First-principles data

| crystal | space group | case | theory | remark | result |
|---|---|---|---|---|---|
| zircon-type ZrSiO$_4$ | - | Y$_{Zr}$-Y$_{Zr}$, charge -1, spin 1/2, about Cs symmetry, nucleus: Si with 4 O at 1.58 to 1.68 Å, 1.68 Å from the atom with the most spin | r2SCAN on HSE06 geometries | - | net spin on the atom (in its Voronoi cell) -0.013 electrons |
| wurtzite GaN | P63mc | As on N's site next to Fe on Ga's site, charge +2, spin 5/2, about Cs symmetry, nucleus: Fe with 3 N at 1.91 Å and 1 As at 2.32 Å, part of the defect and with the most spin | HSE06 | a state with opposed spins is lower; not HSE06's ground state | net spin on the atom (in its Voronoi cell) 3.671 electrons; net s spin on the atom (in its PAW sphere) 0.023 electrons; net p spin on the atom (in its PAW sphere) 0.065 electrons; net d spin on the atom (in its PAW sphere) 3.519 electrons |
| rutile titania | P4$_2$/mnm | Os$_{Ti}$, charge -1, spin 1/2, about C2h symmetry, nucleus: Ti with 6 O at 1.93 to 2.03 Å, 3.58 Å from the atom with the most spin, mean of 4 alike | PBEsol on HSE06 geometries | - | net spin on the atom (in its Voronoi cell) 0.015 electrons |
| 4H-silicon carbide | - | Ti$_{Si}$-C$_{i}$, 4H polytype, charge +1, spin 1/2, on the quasi-cubic site of Si, about Cs symmetry, nucleus: Si with 4 C at 1.84 to 1.89 Å, 3.26 Å from the atom with the most spin, mean of 2 alike | DD-PBE0 on HSE06 geometries | this charge is never the stable one | net spin on the atom (in its Voronoi cell) 0.004 electrons |
| hexagonal lanthana | P$\bar{3}$m1 | Cu$_{La}$, charge +2, spin 1, about C1 symmetry, nucleus: Cu with 4 O at 1.84 to 1.88 Å and 2 La at 3.21 to 3.22 Å, part of the defect, 3.66 Å from the atom with the most spin | DD-PBE0 on HSE06 geometries | a lower, rearranged state exists | net spin on the atom (in its Voronoi cell) -0.002 electrons |
| monoclinic gallium(III) oxide | - | N$_{O}$-Zn$_{Ga}$, charge +3, spin 1/2, on the Ga site with 4 O at a mean 1.84 Å and the O site with 3 Ga at a mean 1.91 Å, about Cs symmetry, nucleus: Ga with 6 O at 1.86 to 2.25 Å, 2.62 Å from the atom with the most spin | DD-PBE0 on HSE06 geometries | - | net spin on the atom (in its Voronoi cell) 0.007 electrons |
| diamond cubic silicon | Fd$\bar{3}$m | Pt$_{Si}$-Sn$_{Si}$, charge +1, spin 1/2, about Cs symmetry, nucleus: Si with 3 Si at 2.34 to 2.36 Å and 1 Pt at 2.35 Å, with the most spin | PBEsol on HSE06 geometries | - | net spin on the atom (in its Voronoi cell) 0.161 electrons |
| bixbyite indium(III) oxide | - | Mo$_{In}$, charge +2, spin 1/2, on the In site with 6 O at a mean 2.19 Å, about C2 symmetry, nucleus: Mo with 6 O at 1.87 to 2.19 Å, part of the defect and with the most spin | PBEsol on HSE06 geometries | - | net spin on the atom (in its Voronoi cell) 0.628 electrons |
| C | Fd-3m | Fe on C's site, charge +1, spin 1/2, about D2d symmetry, nucleus: C with 4 C at 1.51 to 1.55 Å, 2.54 Å from the atom with the most spin, mean of 4 alike | r2SCAN on HSE06 geometries | - | net spin on the atom (in its Voronoi cell) 0.018 electrons |
| α-aluminum oxide | - | Si$_{Al}$-Si$_{Al}$, charge +1, spin 1/2, about C1 symmetry, nucleus: Si with 6 O at 1.70 to 1.89 Å, part of the defect, 3.77 Å from the atom with the most spin | PBEsol on HSE06 geometries | this charge is never the stable one | net spin on the atom (in its Voronoi cell) 0.008 electrons |
| wurtzite AlN | P63mc | Ge on Al's site next to Zr on Al's site, charge +1, spin 1/2, about Cs symmetry, nucleus: Zr with 5 N at 2.04 to 2.71 Å, part of the defect and with the most spin | HSE06 | this charge is never the stable one | net spin on the atom (in its Voronoi cell) 0.605 electrons; net s spin on the atom (in its PAW sphere) 0.042 electrons; net p spin on the atom (in its PAW sphere) -0.001 electrons; net d spin on the atom (in its PAW sphere) 0.412 electrons; net f spin on the atom (in its PAW sphere) 0.001 electrons |
| monoclinic hafnia | - | F$_{O}$-In$_{Hf}$, charge +1, spin 1/2, on the O site with 3 Hf at a mean 2.08 Å, about C1 symmetry, nucleus: F with 2 Hf at 2.13 to 2.15 Å and 1 In at 2.38 Å, part of the defect, 2.8 Å from the atom with the most spin | HSE06 | - | net spin on the atom (in its Voronoi cell) 0.000 electrons; net p spin on the atom (in its PAW sphere) 0.001 electrons |